Calculations on Sc on Si's site in 3C-SiC in F-43m (3C polytype, charge 0, spin 1/2, about C3v symmetry, nucleus: Sc with 4 C at 2.10 to 2.17 Å, part of the defect, 2.17 Å from the atom with the most spin) with HSE06 (remark: transition-metal guests' couplings missed their lab check) yield a principal ⁴⁵Sc hyperfine value (smallest in size) of 14.9 MHz, a principal ⁴⁵Sc hyperfine value (middle in size) of 14.9 MHz, a principal ⁴⁵Sc hyperfine value (largest in size) of 112 MHz and a core-polarization part of the isotropic ⁴⁵Sc hyperfine coupling of -16.2 MHz.